First-principles data

oxygen interstitial (O_i) in low-density amorphous InGaZnO$_{4}$, density 4.75 g/cc, at a site where it rests at charge 0 as a peroxide ion, with O bonded to Ga at 1.84 Å, and O bonded to Zn at 1.90 Å, In at 2.18 Å by DD-PBE0 (remark: a learned potential made the glass; not checked against measurements, and a related check on crystals missed; a single hole may be bound too weakly; one site in one model) → E$_{c}$ − ε(−1/0) 1.12 eV, E$_{c}$ − ε(−2/−1) 1.91 eV, ε(−1/0) − E$_{v}$ 3.00 eV, ε(−2/−1) − E$_{v}$ 2.21 eV
N on O's site in amorphous In-Ga-Zn oxide (In:Ga:Zn = 1:3:2), at an O site originally bonded to Ga at 1.87 Å, In at 2.07 Å, In at 2.07 Å by HISS (remark: a learned potential made the glass; not checked against measurements, and a related check on crystals missed; a single hole may be bound too weakly; one site in one model) → E$_{c}$ − ε(0/+1) 2.71 eV, E$_{c}$ − ε(−1/0) 0.73 eV, ε(0/+1) − E$_{v}$ 1.04 eV, ε(−1/0) − E$_{v}$ 3.02 eV
oxygen vacancy (V_O) in amorphous indium gallium zinc oxide with In:Ga:Zn = 10:1:1, N = 177 atoms, sample 5 by HISS (remark: a learned potential made the glass; not checked against measurements) → E$_{CBM}$ − ε(+2/0), each charge state in its own ground-state site -0.20 eV
nitrogen-on-oxygen substitutional defect in amorphous indium-gallium-zinc oxide (In:Ga:Zn molar ratio of 1:1:4), O site originally coordinated by two Zn at 1.90 and 1.91 Å and one In at 2.07 Å by DFT-r2SCAN (remark: a learned potential made the glass; not checked against measurements, and a related check on crystals missed; the RPA puts such levels lower in energy; one site in one model; may include the glass's own relaxation; includes a lasting rearrangement of the glass) → E$_{c}$ − ε(−1/+1) 0.76 eV